{"compound": "ordered ZnSi0.25Ge0.75O3", "space_group": "P-1", "method": "HSE", "remark": "doubtful: it includes the strain energy of another functional's geometry", "ΔE_mix vs. Pnma ZnGeO3 and Pnma ZnSiO3 [meV/atom]": 5.078}